DFT results

rev-vdW-DF2 gives SnGeSe2 [P4/mmm] (remark: doubtful: the cell and its end members may not have kept one structure) a ΔE_mix vs. Fm3̄m SnSe and Fm3̄m GeSe of 29.39 meV per atom.